DFT results

Within RPBE on rescaled rev-vdW-DF2 geometries, H in place of one Si atom 5.1 Å below the Si/Ti-terminated Ti5Si3(0001) surface (H sits at the side of the vacancy, whose formation is included) (remark: the same calculation in rev-vdW-DF2 missed its lab check on pure metals) is found to have a substitution energy E$_{sub}$, H on Si site, μ_H = ½ μ(H$_{2}$, gas), μ_Si = μ(bulk Si) of 3.00 eV. Interstitial O (O$_{i}$) in cubic VC in Fm$\bar{3}$m (lowest-energy site, O kicks out C and occupies its site, O coordinated by 6 V and 1 C, host C displaced off-lattice) was studied in r2SCAN (remark: run without spin, though r2SCAN would give the crystal moments), where its minimum O-V distance equals 2.09 Å, its minimum O-C distance equals 2.40 Å and its off-center displacement of O from the vacancy at the nearest ideal C site equals 0.21 Å. Within r2SCAN+rVV10, the reaction Al-O + HCl → Al-Cl + H-O of one molecule with one Al-O bond in amorphous Al3O3N (at one 1.7 Å bond picked for a low product, with the attacked Al bonded to 4 O, and the leaving O to 2 Al at an angle of 166° to the bond) (remark: a learned potential made the glass; the molecule falls apart with no barrier; the attacked bond doesn't fully break) is found to have a theoretical zone-centre energy gap of the cell at the product geometry of 3.89 eV. Within rev-vdW-DF2//r2SCAN+rVV10, the etch step (*O)3Si(OH) + HF(g) + NH3(g) → (*O)2SiF(OH) + *OH + NH3(g) (HF breaking the Si-O back bond, with NH3 as the proton's relay) on α-cristobalite SiO$_{2}$(101) with 4.9 single Si-OH groups per nm² (periodic surface cell, 1.63 nm² in area) (remark: r2SCAN+rVV10 missed its lab check on barriers; a barrierless path may exist; a higher saddle may lie on the way; other bonds change too; the saddle covers only a later part of the step) is found to have an activation energy E$_{a}$, referenced to the adsorbed state of 1.29 eV. An O atom (bonded to 2 Ga and 1 Zn; 3.05 Å from the defect) at an O vacancy (charge +2; the missing O was bonded to 1 Ga and 2 Zn; nearest metals Ga at 2.3 Å, Zn at 2.4 Å, Zn at 2.9 Å, Ga at 2.9 Å and Ga at 3.1 Å) in amorphous GaZnO_x (Ga/Zn = 1/1) was studied in r2SCAN (remark: not checked against measurements; a learned potential made the glass; without the cell's charged background, about 0.2 eV higher per unit of positive charge; with the core hole its sign may differ), where its initial-state O 1s core-level binding energy shift relative to the O average in the defect-free film equals 0.24 eV and its defect-induced initial-state shift in the O 1s binding energy of the same atom equals 0.39 eV. the 4H polytype of SiC (P6₃mc) with beryllium substituted for 6.25% of its carbon atoms (3.0×10²¹ dopants per cm³) (neutral dopant in a periodic supercell, quasi-cubic site with 4 Si neighbors, undoped r2SCAN lattice parameters, 3m site symmetry, without SOC) was studied in HSE06 on r2SCAN geometries (remark: not checked against measurements; another form is close in energy, and other methods may prefer it; the valence band edge is ill-defined), where its theoretical mean energy of the lowest minority-spin impurity band in the gap above the valence band edge equals 0.41 eV, its theoretical low-energy edge of the first minority-channel impurity band in the forbidden gap, referenced to the valence band edge equals -0.53 eV, its theoretical upper edge of the lowest minority-spin in-gap impurity band above the VBM equals 1.03 eV, its fractional occupancy of the lowest in-gap impurity band in the minority spin channel equals 97 %, its PDOS weight on Be of the lowest minority-spin in-gap impurity state equals 26 % and its site-projected weight on the neighbors of Be (lowest in-gap impurity band, minority spin) equals 37 %. An ordered monolayer of the phosphonic acid C4H11O3P (R-PO(OH)2 → RPO3H* + H*, R = butyl, H* on a surface anion) on clean rutile SnO$_{2}$ (110) surface (1-molecule cell, 2.33 molecules/nm²) was studied in rev-vdW-DF2 (remark: this kind of calculation missed its lab check; sensitive to the slab's thickness; such changes were mostly too negative; protons moved, so the layer isn't quite the equation's product), where its work function shift ΔΦ on coating (vacuum-level step, excluding band bending) equals -1.22 eV. Within ωB97M-V/SMD//B3LYP-D4, the aqueous cleavage of the Si-P bond of SiH2(OH)-PH2 (a cluster model of phosphorus-doped silicon) by acid hydrolysis with H3O⁺ (microsolvated by 3 additional H2O, c(etchant) = 1 mol/L, direct path without an adduct) (remark: this method missed its lab check; probably too high, as the hydronium must stay beside the bond) is found to have a Gibbs free energy barrier at 25 °C (largest rise from the reactants or any preceding minimum) of 80.6 kJ/mol, a log10(k$_{Eyring}$/s⁻¹) per bond at 25 °C with 1 mol/L etchant of -1.3 and a log k$_{2}$ (Eyring, per bond, k$_{2}$ in M⁻¹ s⁻¹, 25 °C, infinite dilution) of -1.3.